Calculated properties

PbSnSi₃Ge₅ (#8) by LDA => energy of mixing ΔE_mix (reference states: Sn₂Si₃Ge₅ and Pb₂Si₃Ge₅, both in space group Imm2) 0.497 meV atom⁻¹